DFT results

crystal  symmetry  system  method  remark  result
Pd(111) (clean surface)  -  Si atom (in SiH; bonded to H, and to 3 Pd of the surface) of reacted SiH4 (split into SiH (on Pd) and 3 × H (on Pd)), surface coverage 0.95 nm⁻²  PBEsol ΔSCF on r²SCAN+rVV10 geometries  its lab check passed, but had no case like this; other products may be lower  Si 2p3/2 binding energy (referenced to the Fermi level, calibrated to one measured line) 99.60 eV
gaseous Al(CH3)Cl2  -  10 Pa in 100 Pa of N2  unimolecular rate theory on ωB97M-V//PBE0-D3(BJ)  this method missed its lab check on main-group rates  log10 of an upper bound on the total one-step unimolecular decomposition rate in s⁻¹ at 100 °C -32.6
a-Ga-Zn-O (cation ratio Ga:Zn = 5:1)  -  Ga atom (bonded to 5 O; 3.69 Å from the defect) at an O vacancy holding one H (charge +1; as H on metal; the missing O was bonded to 3 Ga; nearest metals Ga at 1.9 Å, Ga at 2.0 Å, Ga at 2.3 Å, Ga at 3.4 Å and Ga at 3.4 Å)  DFT-r2SCAN  such values missed their lab check; a learned potential made the glass  ⁷¹Ga NMR quadrupolar coupling parameter C_Q 16.0 MHz; η (EFG) 0.34
baddeleyite (ZrO2)  -  Al_Zr-C_O pair, q = +2, S = 1/2, 3-fold coordinated O site with a mean Zr–O distance of 2.09 Å, approximate C1 symmetry  DD-PBE0 on HSE06 geometries  -  total spin-up minus spin-down population of the Al atoms 0.03 electrons; total spin-up minus spin-down population of the C atoms 0.51 electrons; total spin-up minus spin-down population of the O atoms 0.27 electrons; total spin-up minus spin-down population of the Zr atoms 0.18 electrons
Ge–Si bond cleavage in GeH3-SiH3 (SiGe cluster model) by OH⁻ and N(CH3)4⁺ in aqueous solution  -  with 3 extra waters treated explicitly, 1 mol L⁻¹ preassembled etchant, direct pathway involving no adduct  ωB97M-V/SMD//B3LYP-D4  this method missed its lab check; the change with temperature is unreliable; ωB97M-V's barriers for Ge and SiGe are far above those from measured etch rates  Gibbs free energy of activation ΔG‡ at 80 °C for the greatest climb from the reactants or any previously reached minimum 117.5 kJ mol⁻¹; log₁₀(k_TST/s⁻¹) per bond (80 °C, [preassociated etchant] = 1 M) -4.5
ZnO  P63mc  wurtzite phase, tensile loading in the [0001] direction under 4 GPa constant confining pressure, remaining stresses relaxed, stress and strain measured from the hydrostatically compressed state  DFT-r2SCAN  -  true stress σ at a tensile strain of 1% 1.43 GPa; true stress σ at a tensile strain of 2.5% 3.77 GPa; true stress σ at a tensile strain of 5% 8.03 GPa; true stress σ at a tensile strain of 7.5% 12.9 GPa; true stress σ at a tensile strain of 10% 18.4 GPa; true stress σ at a tensile strain of 12.5% 23.7 GPa
single Al adatom on Si(100)-(2×1), with one OH and one H on each dimer, and every OH on the same side of the row  -  -  transition-state theory on rev-vdW-DF2 with r²SCAN+rVV10's prefactor  the same calculation in r2SCAN+rVV10 missed its lab check on barriers; the adatom is only metastable, as it can react with the surface  hopping rate per path in the easiest direction at 25 °C 2900 s⁻¹; hopping rate per path in the easiest direction at 100 °C 230000 s⁻¹; hopping rate per path in the easiest direction at 250 °C 3.3e+07 s⁻¹; hopping rate per path in the easiest direction at 400 °C 5.3e+08 s⁻¹
amorphous In-Ga-Zn-O (In:Ga:Zn = 4:1:1)  -  O atom (bonded to 2 In and 2 Ga; 2.70 Å from the defect) at an O vacancy holding two H (charge 0; as two H on metals; the missing O was bonded to 4 In; nearest metals In at 2.1 Å, In at 2.2 Å, In at 2.3 Å, In at 2.4 Å and Ga at 3.2 Å)  DFT-r2SCAN  such values missed their lab check; a learned potential made the glass  nuclear quadrupole coupling constant C_Q of ¹⁷O 4.11 MHz; η (EFG) 0.53
a-Ga-Zn-O (cation ratio Ga:Zn = 2:1)  -  O atom (of a hydroxyl; neighbours Ga at 1.87 Å (which has 4 O), Ga at 1.96 Å (3 O); H at 0.969 Å; 0.97 Å from the defect) at an O vacancy holding two H (charge +2; as one H on metal and a hydroxyl; the missing O was bonded to 2 Ga and 1 Zn; nearest metals Ga at 1.8 Å, Ga at 1.9 Å, Zn at 3.2 Å, Ga at 3.4 Å and Ga at 3.5 Å)  r²SCAN ΔSCF  a learned potential made the glass; without the cell's charged background, about 0.2 eV higher per unit of positive charge  core-electron binding energy shift ΔCEBE of O 1s from the O mean in the defect-free film 1.97 eV
reaction Pt(CH2)(CH3)2(Cp)* → Pt(CH3)2(Cp)* + CH2* on Pt(111)  -  -  rev-vdW-DF2  -  Pt–C distance in the transition state, breaking bond 2.27 Å; transition-state imaginary-mode wavenumber with immobile slab atoms, sign dropped 239 cm⁻¹; net Bader charge of the adsorbate at the transition state 0.15 e; ZPVE correction to the forward barrier height -0.06 eV
SiH2I2* dissociation to SiH2I* + I* over Si-precovered, Si-terminated tetragonal WSi2(112) (14.5 adatoms/nm²)  -  supercell area of 1.24 nm²  RPBE//rev-vdW-DF2  the barrier may be far too high, as the path may not begin at the reactant's lowest pose; the search may have missed a lower arrangement of the layer  ETS relative to the gas-phase reactant 0.38 eV; difference in gas-referenced transition-state energy between the covered and clean surfaces (covered − clean) -0.13 eV
h-BN  P63/mmc  Al_B-C_B pair, at the experimental lattice parameters, charge state +1  DFT-r2SCAN  -  average net Bader charge of 2 nitrogen atoms at a distance of 2.8 Å from the defect centre -2.27 e; Bader charge on a single B atom at 2.8 Å from the defect centre 2.21 e; Bader charge on a single B atom at 3.3 Å from the defect centre 2.22 e; average net Bader charge of 4 boron atoms at a distance of 3.4 Å from the defect centre 2.22 e; average net Bader charge of 2 boron atoms at a distance of 3.8 Å from the defect centre 2.21 e; Bader charge on a single B atom at 3.9 Å from the defect centre 2.22 e